DFT results

Calculations on Cu3As (Pm-3n) with PBEsol+SOC (remark: doubtful) yield a near-Fermi-level density of states (DOS, window half-width ≈ 0.2 eV) of 0.275 states/eV per atom.
Calculations on LiInGe (F-43m, cubic) (at the lattice parameters of LiInSn) with optB88-vdW yield a bulk modulus of 14 GPa.